{"formula": "V5Se4", "sg": "I4/m", "xc": "OFR2", "N(E) within ~0.2 eV of E_F [states/eV per atom]": 0.734}
{"formula": "HfPd7", "sg": "Fm-3m", "case": "at 6 GPa", "xc": "DFT-HSE06", "N(E) within ~0.2 eV of E_F [states/eV per atom]": 0.342}
{"formula": "Zn₃Pd₂", "sg": "#164", "case": "under biaxial strain of +3% in the (0001) plane, other dimensions fixed", "xc": "LDA (VWN)", "N(E) within ~0.2 eV of E_F [states/eV per atom]": 0.368}
{"formula": "Y3ZrO", "sg": "Pm-3m", "xc": "DFT-HSE06", "N(E) within ~0.2 eV of E_F [states/eV per atom]": 0.893}